compound  symmetry  method  atomic volume [Å³ per atom]
YHfSb  P4/nmm  PET-MAD-S 1.6 (machine-learned potential)  25.1
Ni7Ag2  P-62m  EAM (force field)  12.9